Formula & Space group & Theory & Result & experimental value \\
\hline
Th2Rh2Hg & P4/mbm & r2SCAN & density 12.82 g/cm³; energy above competing phases 9 meV/atom; cohesive energy 5.50 eV/atom; states at Fermi level 0.58 per eV per atom & - \\
Sc2Ti2O7 & C2/m & r2SCAN & density 3.44 g/cm³; energy above competing phases 10 meV/atom; cohesive energy 6.94 eV/atom & - \\
Si3As4 & I-42m & r2SCAN+rVV10 & density 4.23 g/cm³; energy above competing phases 53 meV/atom; cohesive energy 3.87 eV/atom & - \\
Hf2Pt3Zn & P4mm & r2SCAN & density 16.36 g/cm³; energy above competing phases 21 meV/atom; cohesive energy 6.25 eV/atom; states at Fermi level 0.30 per eV per atom & - \\
Zr8SnGe7O32 & I-4 & HSE06 & density 6.14 g/cm³; energy above competing phases 17 meV/atom & - \\
MgZnSi2P4 & I-4 & r2SCAN & density 2.82 g/cm³; energy above competing phases 16 meV/atom; cohesive energy 3.71 eV/atom & - \\
vacancy-ordered double perovskite rubidium hexachlorotitanate & Fm-3m & r2SCAN+rVV10 & density 3.00 g/cm³; energy above competing phases -123 meV/atom; cohesive energy 3.80 eV/atom & density = 2.92 g/cm³ (298 K) \\
Sr2TeS & P4/mmm & r2SCAN+rVV10 & density 4.29 g/cm³; energy above competing phases 106 meV/atom; cohesive energy 4.53 eV/atom & - \\